First-principles data

VCuGa2 in No. 123 by DFT-LDA => cell volume per atom 12.8 Å³ per atom
CaSiAs2 in I-42d by hybrid DFT (HSE06) => formation energy per atom -0.66 eV/atom
Pb4SSe3 in No. 123 by PET-OMat-S (machine-learned potential) => cell volume per atom 29.3 Å³ per atom
BaSrCdAs2 in No. 36 by r2SCAN+D3(BJ)-ATM (remark: without LO-TO splitting) => highest optical phonon frequency at Γ 178 cm⁻¹